We ran GAM on the (010) surface of Rb2P2MnS6 (space group P21/c) (12.2 Å film) (remark: doubtful: it includes the strain energy of another functional's geometry) and found that its surface energy γ is 0.14 J/m^2.
When the (010) face of monoclinic KAuCdS₂ (space group P2/c) (5.3 Å thick layer) is calculated with r2SCAN, the surface energy γ is 0.55 J/m^2.
We ran r2SCAN on Li substituting for Ga in Mg6ZnGa (space group I4/mmm) (1 in 5) (remark: doubtful) and found that its substitutional energy is 0.00 eV.
When a neutral nitrogen vacancy (V_N) (site 3 of 3) in trigonal WMo₅N₃ (space group P3m1) (36-atom host supercell) is calculated with PBEsol, the density of states within about 0.4 eV of the Fermi energy is 0.620 states/eV per atom.
We ran PBEsol on Fe5PtPd3Ni (space group P4mm) and found that its elastic modulus C13 is 157.6 GPa, its elastic modulus C33 is 303.9 GPa, its elastic modulus C44 is 123.3 GPa, its maximum local spin moment is 2.927 μB, its Hill-averaged Poisson ratio is 0.296 and its longitudinal acoustic velocity (polycrystalline average) is 5.511 km/s.
When a neutral gallium self-interstitial (Gaᵢ) in cubic MgGa₃ (space group Pm3̄m) (32-atom supercell, Ga-rich conditions) is calculated with vdW-DF-cx, the formation enthalpy is 0.58 eV.
When neutral antisite indium on the antimony sublattice (In_Sb) (site 2 of 2) in tetragonal ordered InAs₀.₂₅Sb₀.₇₅ (space group I4̄2m) (32-atom cell, chemical potentials of the pure elements) is calculated with PBEsol (remark: doubtful: the k-mesh, or the interpolation on it, may be too coarse), the formation enthalpy is 0.93 eV.
We ran r2SCAN on the (100) face of tetragonal CoPt₄Ni₄ (space group I4/mmm) (7.9 Å thick layer) and found that its average nearest-neighbor distance is 2.522 Å, its z_max − z_min of the slab's atomic positions is 6.583 Å and its minimum distance between any two atoms is 2.368 Å.